Pb3GeTe4 [#217]; r2SCAN+rVV10; net magnetization 0.00 Bohr magnetons per atom
lithium yttrium nitride (Li3YN2) [#206]; r2SCAN meta-GGA; net magnetization 0.00 Bohr magnetons per atom
magnesium cadmium zinc arsenide (MgCdZnAs2) [#11]; r2SCAN+rVV10; net magnetization 0.00 Bohr magnetons per atom
chromium rhenium carbide (Cr3Re2C4) [#160]; r2SCAN meta-GGA; net magnetization 0.00 Bohr magnetons per atom